First-principles data

crystal & system & functional & remark & ¹¹⁵In NMR quadrupolar coupling parameter C_Q [MHz] \\
\hline
a-InGaZnO$_{4}$ (cooling rate 3 K/ps) & In atom (bonded to 5 O; 3.44 Å from the defect) at an O vacancy holding two H (charge 0; as two H on metals; the missing O was bonded to 3 In and 1 Zn; nearest metals Zn at 1.9 Å, In at 2.2 Å, In at 2.2 Å, In at 2.3 Å and Ga at 3.1 Å) & HSE06 on r2SCAN geometries & such values missed their lab check, which had only other elements; a learned potential made the glass & 141 \\